Computed values

formula & system & theory & remark & energy of the proposed path's top above the adsorbed reactant [eV] \\
\hline
the reaction Al(N(CH3)2)(EtCp)* → Al(N(CH3)2)* + (EtCp)* on Al/Ru-terminated RuAl(110) & - & r2SCAN+rVV10//rev-vdW-DF2 & the same calculation in rev-vdW-DF2 missed its lab check; an adsorbate's ring lies on the surface, and has nearly left its metal; the barrier may be far too high, as the top wasn't joined to the reactant; no saddle, as the path falls straight to the products; the slab's lower magnetic state isn't used & 0.16 \\
the reaction RhCl(PF3)2* → RhCl(PF3)* + PF3* on Rh(211) precovered with 4.5 Si per nm² & 1.78 nm² cell & rev-vdW-DF2 & this method missed its lab check on clean surfaces' barriers; a bond is so stretched that an adsorbate may be little more than its pieces; it may split as it lands; no saddle, as the path falls straight to the products; further bonds break past the saddle & 0.00 \\